According to DFT (PBE), ScBr3 (Pm-3m) (remark: doubtful) has a mean electron mass of 0.73 m_e. In experiments on SiC (F-43m), the electron mass is 0.31 m_e (zincblende). According to DFT (LDA), zinc-blende SiC has a mean electron mass of 0.29 m_e.